Computed values

compound; symmetry; functional; energy of mixing from CoCu and PtCu in the P63/mmc structure [meV/atom]; Poisson's ratio (Hill average); longitudinal speed of sound in a polycrystal [km/s]; transverse speed of sound in a polycrystal [km/s]; elastic Debye temperature [K]
CoPt5Cu6; P-62m; DFT-PBEsol; 16.40; 0.345; 4.624; 2.251; 319.6